DFT results

Compound	Symmetry	System	Method	Remark	Result
ordered In$_{0.5}$GaAl$_{0.5}$O$_3$	C2/c	(001) surface plane, 10.4 Å thick film	DFT-HSE06	-	calculated band gap 3.20 eV
ordered Ta$_{0.5}$Nb$_{0.5}$Au	Cmm2	(010) surface plane, 6.3 Å thick film	optB88-vdW	doubtful: it includes the strain energy of another functional's geometry	surface energy 2.03 J/m²
cubic boron nitride	-	Co$_\text{B}$, 12.5% Co substitution	DFT-r2SCAN	-	net spin moment of the cell 2 μB; largest spin moment on one atom 1.503 μB
HfMoSn2Se8	C2/m	sheet, 2 layers	DFT-r2SCAN	not the ground state	density of states within about 0.2 eV of the Fermi level 0.315 states/eV per atom; spin polarisation near the Fermi level 61.55 %; largest spin moment on one atom 1.579 μB
ordered Ga$_{1.5}$Al$_{1.5}$N$_2$P	P$\bar{4}$m2	neutral N$_\text{P}$, 48-site supercell	DFT-HSE06	-	calculated widest gap near the Fermi level 0.904 eV; calculated gap between filled and empty levels 0.904 eV
Sc$_3$Ag$_4$Ge$_2$	P31m	neutral N$_\text{i}$, 27-site supercell	DFT-r2SCAN	-	density of states within about 0.4 eV of the Fermi level 0.431 states/eV per atom
Co$_4$PtNi	Pmm2	-	EAM (force field)	-	bulk modulus 185 GPa
CaMnF6	C2/m	(100) surface, 3.9 Å film	DFT-HSE06	-	net magnetic moment 0.38 μB per atom
MgPb7Se8	P-1	neutral Cu interstitial, 32-atom cell, from the pure elements	DFT-HSE06	doubtful: it includes the strain energy of another functional's geometry	formation energy 1.34 eV
In3NP2	Cmc21	(110) surface, 3.8 Å film	N12	-	ionization potential 5.25 eV
RuIr$_7$	Fm$\bar{3}$m	neutral Ru$_\text{Ir}$ (next to 12 Ir), 32-site supercell	LAK	-	density of states within about 0.4 eV of the Fermi level 0.901 states/eV per atom
Ba2Sc2Au2Te5Se	Pm	-	DFT-HSE06	-	calculated band gap 0.73 eV